We ran PBEsol+DMFT on NiIr2 (Cmcm) and found that its largest lasting moment of a d shell in the paramagnet is 0.144 μB, its largest instantaneous moment of a d shell is 1.063 μB and its mass enhancement of the quasiparticles is 1.215.

We ran PBEsol+DMFT on AuCo5 (Cmmm) (on the lattice of Pd5Au) and found that its largest lasting moment of a d shell in the paramagnet is 1.888 μB and its largest instantaneous moment of a d shell is 1.975 μB.

When ordered HfIrCoGa0.5Al0.5 (P-4m2) (-2.4% biaxial strain in the (001) plane, other dimensions held) is calculated with PBEsol+DMFT, the largest lasting moment of a d shell in the paramagnet is 0.612 μB, the largest instantaneous moment of a d shell is 1.479 μB and the mass enhancement of the quasiparticles is 1.994.

We ran PBEsol+DMFT on Co2PtNi2Al5 (P4mm) (P4mm order with 27% unlike pairs) and found that its largest lasting moment of a d shell in the paramagnet is 0.225 μB, its largest instantaneous moment of a d shell is 1.331 μB and its mass enhancement of the quasiparticles is 1.282.

When Cs2NaTiCl6 (Fm-3m) (at 6 GPa) is calculated with PBEsol+DMFT, the largest lasting moment of a d shell in the paramagnet is 0.985 μB and the largest instantaneous moment of a d shell is 1.395 μB.

We ran PBEsol+DMFT on AlNi6Te2 (I4mm) and found that its largest lasting moment of a d shell in the paramagnet is 0.124 μB, its largest instantaneous moment of a d shell is 1.005 μB and its mass enhancement of the quasiparticles is 1.454.

When HfCo5 (F-43m) is calculated with PBEsol+DMFT, the largest lasting moment of a d shell in the paramagnet is 1.473 μB and the largest instantaneous moment of a d shell is 1.807 μB.

We ran PBEsol+DMFT on Mn5Ga2Ge (I-4m2) (remark: not the ground state) and found that its largest lasting moment of a d shell in the paramagnet is 2.299 μB and its largest instantaneous moment of a d shell is 2.833 μB.